Computed values

Formula, Case, Functional, Remark, Ru 3d5/2 XPS peak position on a Fermi-referenced binding-energy scale calibrated with one measured line [eV], Ru 3d5/2 BE shift from the substrate signal [eV]
1 ML H(fcc)/Ru(0001), "surface Ru atom (bonded to 2 H and 9 Ru; level with the adsorbate-free surface's top heavy atom; one of 3 alike) beside reacted atomic F (turned into HF (with H from the slab, with no bond to the surface)), areal coverage of 0.99 per square nanometer", PBEsol ΔSCF on r2SCAN+rVV10 geometries, "its lab check passed, but had no case like this; other products may be lower", 279.75, -0.24